Computed values

Calculations on Mn2CoIrPt4 [P4/mmm] (1 + 1 superlattice) with DFT-HSE06 yield a magnetization M of 1.31 μB per atom.

With DFT-r2SCAN, we obtain for LaScAl2O6 [P4/mmm] (2 + 2 superlattice) a volume of 10.1 Å^3/atom.

Calculations on monoclinic SrY$_2$Se$_2$S$_2$ [P2/m, monoclinic] (superlattice with 3/3 periodicity) with r²SCANh yield a computed E$_g$ of 2.33 eV.

With PET-OMat-S (machine-learned potential), we obtain for tetragonal TiMnCo$_4$Sn$_2$ [P4/mmm, tetragonal] (superlattice with 1/1 periodicity) a G$_H$ of 76.16 GPa, a modulus of elasticity (Hill average) of 196.5 GPa, a ν$_H$ of 0.290, a longitudinal acoustic velocity (polycrystalline average) of 5.455 km/s, a transverse sound velocity v$_t$ of the polycrystalline aggregate of 2.966 km/s and a Debye temperature from elastic wave velocities of 410.6 K.

Calculations on orthorhombic NbWC$_2$ [Pmm2, orthorhombic] (superlattice with 1/1 periodicity) with AM05 yield a computed E$_g$ of 0.00 eV.

With optB88-vdW, we obtain for rhombohedral AuRhO$_2$ [R$\bar{3}$m, rhombohedral] (remark: doubtful: it includes the strain energy of another functional's geometry) a formation energy of -0.72 eV/atom.

With DFT-r2SCAN, we obtain for orthorhombic ordered Mo$_{0.5}$W$_{0.5}$Si$_{0.5}$Ge$_{1.5}$ [Amm2, orthorhombic] (superlattice with 1/1 periodicity) a near-Fermi-level density of states (DOS, window half-width ≈ 0.4 eV) of 0.181 states/eV per atom, a G$_H$ of 165.3 GPa, a modulus of elasticity (Hill average) of 385.9 GPa, a ν$_H$ of 0.167, a longitudinal acoustic velocity (polycrystalline average) of 6.447 km/s and a transverse sound velocity v$_t$ of the polycrystalline aggregate of 4.077 km/s.

With SG4, we obtain for monoclinic ordered MgCd$_2$Al$_{0.5}$Ga$_{0.5}$ [C2/m, monoclinic] (superlattice with 2/2 periodicity) (remark: doubtful: it includes the strain energy of another functional's geometry) a formation energy of -0.01 eV/atom.

With MACE-MPA-0+D3(BJ) (machine-learned potential), we obtain for RbKH2S2O6 [P1] (1 + 1 superlattice) a G$_H$ of 11.73 GPa, a modulus of elasticity (Hill average) of 29.71 GPa, a highest phonon frequency at q = 0 for the cell used in the calculation of 3013 cm-1, a ν$_H$ of 0.266, a longitudinal acoustic velocity (polycrystalline average) of 3.708 km/s and a transverse sound velocity v$_t$ of the polycrystalline aggregate of 2.094 km/s.

Calculations on trigonal Ca$_6$Sn$_2$O [P$\bar{3}$m1, trigonal] with DFT-PBEsol yield a G$_H$ of 28.48 GPa, a modulus of elasticity (Hill average) of 69.35 GPa, an elastic constant C$_{11}$ of 89.11 GPa, an elastic constant C$_{12}$ of 21.15 GPa, an elastic constant C$_{13}$ of 14.32 GPa and an elastic constant C$_{33}$ of 90.86 GPa.

With DFT-PBEsol, we obtain for B1 vanadium carbide a formation energy of -0.54 eV/atom. Measurements on VC (Fm-3m) find a formation enthalpy of -101.9 kJ/mol (NaCl type).

With DFT-PBEsol, we obtain for orthorhombic VWBC [Pmm2, orthorhombic] (superlattice with 2/2 periodicity) a volume of 10.2 Å^3/atom.